Simulation summary

formula & space group & case & functional & remark & formation energy [eV per atom] \\
\hline
cubic Cs$_{2}$NaAgF$_{6}$ (cesium sodium silver fluoride) & Fm$\bar{3}$m, No. 225 & - & rSCAN & doubtful: it includes the strain energy of another functional's geometry & -2.29 \\
tetragonal LuS$_{2}$ (lutetium sulfide) & P4/nmm, No. 129 & - & r2SCAN+D4 & doubtful: it includes the strain energy of another functional's geometry & -1.92 \\
Pt2SSe3 & P3m1 & - & PBE+D3(BJ) & - & -0.39 \\
monoclinic intermetallic PtNi$_{2}$ & P2$_{1}$/m, No. 11 & ferromagnetic order & GGA-PBE & - & -0.05 \\